Computed values

Task: estimate the DFT-HSE06 result for V2Be3O8 (space group R3, #146).
Answer: theoretical Eg (direct) 4.86 eV

Q: What does DFT-HSE06 give for CdRbCsSiSe4 (space group Pca21, #29)?
A: The theoretical Eg (direct) is 3.04 eV.

Q: What does DFT-HSE06 give for Sn3Ba3Si2O13 (space group P-62m, #189)?
A: The theoretical Eg (direct) is 4.04 eV.

Task: estimate the DFT-HSE06 result for Bi2SnCuCo3Zr3 (space group Imm2, #44).
Answer: theoretical Eg (direct) 0.81 eV